First-principles data

Crystal & Space group & Case & Method & Result \\
\hline
indium gallium sulfide InGaS3 & Cmc2_1, no. 36 & - & r2SCAN and r2SCAN+rVV10 & highest infrared-active longitudinal optical mode frequency 419 cm⁻¹ \\
C4H6F4Li2N2O11S4 & P-1, no. 2 & O 1s core electrons, reference: IrO2, in space group 136 & r2SCAN & core-electron binding energy (CEBE) measured from the VB top 530.48 eV; core-level binding energy shift 0.48 eV; ΔBE (initial-state contribution) -2.81 eV; core-hole screening contribution to the binding energy shift 3.29 eV \\
barium zinc germanide BaZnGe & P6_3/mmc, no. 194 & - & r2SCAN & λ 0.19; share of the total EPC constant due to the three lowest-frequency phonon branches 26 %; superconducting Tc 0.00 K; anisotropic superconducting transition temperature 0.00 K; phonon-enhanced Sommerfeld coefficient 1.4 mJ/(K² mol of formula units); spin-summed density of states at the Fermi energy 0.17 per eV per atom \\
Cd2TeS & P-4m2 & - & r2SCAN and r2SCAN+rVV10 & maximum Pockels coefficient r_max 4.04 pm/V; max. electro-optic FOM (n³r) 69.6 pm/V; highest n³r normalized by the relative permittivity in the field direction 6.85 pm/V \\
AgInCr4S8 thiospinel & - & - & r2SCAN & heat of formation -1.0 eV atom⁻¹ \\
γ-BiB3O6 & - & temperature: 300 K & r2SCAN & phonon frequency at which cumulative κ_lat reaches 50% of the total 75 cm⁻¹; phonon frequency at which cumulative κ_lat reaches 90% of the total 517 cm⁻¹ \\
Bi14O16(SeO4)5 & C2, no. 5 & - & r2SCAN & square of the largest thickness-shear coupling factor k 1.3 %; largest thin-film piezoelectric coefficient e31,f 0.50 C/m²; highest figure of merit for piezoelectric energy harvesting 1.0 GPa \\
Ni5SnO4(BO3)2 & Pnma & - & r2SCAN+U & upper limit of the phonon spectrum 1351 cm⁻¹; ωLO,max at Γ 1350 cm⁻¹; mean phonon frequency 450 cm⁻¹; equivalent Debye temperature for the first phonon frequency moment 864 K; largest gap in the phonon spectrum 226 cm⁻¹; vibrational zero-point energy 83.8 meV per atom \\